- wurtzite aluminium nitride, H_N defect, defect charge -1, spin moment 1 μ_B, off-center H in a vacancy-interstitial-like configuration, scattering by free carriers excluded, direction-averaged: r2SCAN + T-matrix and Boltzmann transport (remark: this method missed its lab check on dopants that give free carriers; the defect's scattering is probably a little low; leaves out scattering by the defect's spin or reorientation; the change in the bonds probably reaches beyond the atoms calculated; rough, as it's largely extrapolated to long waves) lattice part of the thermal conductivity at 300 K with 1 × 10²¹ defects per cm³ 30.4 W/m·K